First-principles data

r²SCAN predicts that Ti2ZnSn (space group P4/mmm, #123) has an average volume per atom of 17.0 Å³/atom.

HSE predicts that Ba2SrCaO4 (space group P2/m, #10) has a computed min. direct gap of 3.777 eV.